{"compound": "CsCr₂F₅", "space_group": "C2/m", "method": "r2SCAN+U", "calculated band gap Eg [eV]": 1.23}